{"compound": "the reaction CuO(cod)* → Cu(cod)* + O* on Cu(111)", "system": "cod: 1,5-cyclooctadiene", "method": "harmonic transition-state theory on r2SCAN+rVV10//rev-vdW-DF2", "remark": "the same calculation in rev-vdW-DF2 missed its lab check on barriers; the saddle has no imaginary mode on a rigid slab", "log10 of the forward rate constant in s⁻¹ at 200 °C": 11.3, "log10 of the forward rate constant in s⁻¹ at 300 °C": 11.4, "log10 of the forward rate constant in s⁻¹ at 400 °C": 11.5, "log10 of the reverse rate constant in s⁻¹ at 300 °C, per site at unit coverages": 12.9}
{"compound": "single Mg atom on suspended single-layer 1T-HfSe2 with one V_Se in the top face", "method": "rev-vdW-DF2 on r2SCAN+rVV10 geometries", "remark": "not checked against measurements; may not be converged", "penetration barrier from above, relative to the landing site [eV]": 2.38, "penetration barrier from below, relative to the landing site [eV]": 1.62}
{"compound": "amorphous TiO2 surface bearing 4.1 OH groups per nm²", "system": "reaction [C4H10O3P]H* + HfCl4 → [C4H10O3P]HfCl3* + HCl at a full inhibitor layer of butylphosphonic acid (bound by BuPO3H2 + OH* → PC4H10O3* + H2O; 3.4 per nm²), 1.46 nm² periodic slab model", "method": "r2SCAN+rVV10", "remark": "an unconfirmed saddle; one patch of a glass that a learned potential made", "partial charge of the reacting H atom at the transition state from Bader analysis [e]": 0.49, "partial charge of the reacting O atom at the transition state from Bader analysis [e]": -1.49, "partial charge of the reacting Hf atom at the transition state from Bader analysis [e]": 2.57, "partial charge of the reacting Cl atom at the transition state from Bader analysis [e]": -0.52}
{"compound": "beta-Si3N4", "system": "V_N-mediated O_N diffusion, path: the lowest for long-range travel along one line, charge +2", "method": "r2SCAN", "remark": "a rival form or path lies close; the pair may not be bound; it may have changed its form; not checked against measurements", "activation energy for migration under hydrostatic strain, volume change -1.5% [eV]": 4.918, "diffusion barrier for the most favourable orientation under uniaxial [100] loading, strain -1% [eV]": 4.860}
{"compound": "amorphous oxide of Ga and Zn in the atomic ratio 5:1", "system": "H atom (neighbours Ga at 1.56 Å (which has 3 O), Ga at 1.84 Å (3 O); nearest O at 2.49 and 2.69 Å) at an O vacancy holding two H (charge +2; as one H on metal and a hydroxyl; the missing O was bonded to 3 Ga; nearest metals Ga at 1.8 Å, Ga at 1.9 Å, Ga at 2.2 Å, Ga at 3.4 Å and Ga at 3.7 Å)", "method": "HSE06 on r2SCAN geometries", "remark": "such values missed their lab check, which had only other elements; a learned potential made the glass", "NQCC C_Q for ²H [MHz]": 0.106, "electric field gradient asymmetry parameter": 0.04}
{"compound": "cleavage of the Si-N bond in SiH(OH)2-NHSiH3 (a Si3N4 model cluster) by aqueous F⁻", "system": "1 M etchant, 3 more waters treated explicitly, associative channel", "method": "r2SCAN-D4/SMD//B3LYP-D4", "remark": "this method missed its lab check", "ΔG_RC relative to isolated reactants (T = 25 °C) [kJ mol⁻¹]": 9.2, "first transition-state free energy referenced to the reactants at infinite separation (silicon–fluorine bond formation, 25 °C) [kJ mol⁻¹]": 30.3, "free-energy difference at 25 °C (first intermediate, an adduct, minus separated reactants) [kJ mol⁻¹]": 24.2, "relative Gibbs energy of TS2 (hydrogen transfer, 25 °C, separated reactants as zero) [kJ mol⁻¹]": 46.7, "second-intermediate free energy referenced to the free reactants (adduct, 25 °C) [kJ mol⁻¹]": 40.8, "relative Gibbs energy of the post-reaction complex (25 °C, separated reactants as zero) [kJ mol⁻¹]": -9.6}
{"compound": "orthorhombic As1 Ge1 Se1", "space_group": "Pnna", "system": "Cl in an interstitial position", "method": "r2SCAN+rVV10 with HSE06 band edges", "remark": "a lower state may be missing; a further charge may be stable", "highest stable defect charge state [e]": 1, "minimum stable charge state [e]": -1}
{"compound": "gaseous MeSH⁺", "system": "doublet, cation of: methanethiol", "method": "ωB97X-D3(BJ)", "zero-point energy [eV]": 1.232, "lowest harmonic wavenumber ν̃_min [cm⁻¹]": 221, "highest ν_harm [cm⁻¹]": 3197}
{"compound": "the gas-phase protolysis SiH2Cl2 + (CH3)3CNH2 → SiHCl2NHC(CH3)3 + H2", "method": "ωB97M-V//ωB97X-D3(BJ)", "Eckart tunneling coefficient of the highest-lying transition state at 100 °C": 7.3, "Eckart tunneling coefficient of the highest-lying transition state at 200 °C": 2.9, "Eckart tunneling coefficient of the highest-lying transition state at 300 °C": 2, "Eckart tunneling coefficient of the highest-lying transition state at 400 °C": 1.6}
{"compound": "amorphous InGaZnO4 (a-InGaZnO4)", "system": "Ga atom (neighbours O at 1.84, 1.86, 1.88 and 1.88 Å; nearest metal In at 2.93 Å; 2.84 Å from the defect) at interstitial H (charge +1; as a hydroxyl; nearest metals Ga at 2.5 Å, Zn at 2.5 Å, Zn at 2.7 Å, Ga at 2.7 Å and Ga at 2.8 Å)", "method": "r2SCAN ΔSCF", "remark": "not checked against measurements; a learned potential made the glass; includes a lasting rearrangement of the glass; without the cell's charged background, about 0.2 eV higher per unit of positive charge", "Ga 2p core-level shift (CLS) from the mean Ga binding energy in the pristine film [eV]": 0.61}
{"compound": "amorphous SiBCN containing 8 atomic percent hydrogen (modeled as Si28B24N54C8H10)", "system": "one CH4 molecule, guest stationary in the most stable position of one cell, its centre 2.42 Å from the nearest atom of the empty glass, nearest guest–host pair H–H at 2.20 Å", "method": "r2SCAN+rVV10", "remark": "the glass is a bond-switching model; for the intact gas, which may also react with the glass", "13th highest harmonic vibrational wavenumber of the guest in the rigid glass [cm⁻¹]": 130, "14th highest harmonic vibrational wavenumber of the guest in the rigid glass [cm⁻¹]": 130, "15th highest harmonic vibrational wavenumber of the guest in the rigid glass [cm⁻¹]": 110}
{"compound": "amorphous Al2O3 surface bearing 7.2 OH groups per nm²", "system": "reaction C2H5S* + H* → EtSH at a full inhibitor layer of ethanethiol (bound by EtSH + OH* → C2H5S* + H2O; 4.5 per nm²), 1.11 nm² periodic slab model", "method": "transition-state theory on r2SCAN+rVV10", "remark": "this method missed its lab check on layers' densities and losses; one patch of a glass that a learned potential made; the slab has a lower form; with estimated vibrations", "Arrhenius activation energy for desorption of the gaseous product at 250 °C [eV]": 0.99, "log10 of the frequency factor for desorption of the gaseous product in s⁻¹ at 250 °C": 17.3, "log10 k in s⁻¹ for the product desorption step at 250 °C": 7.7}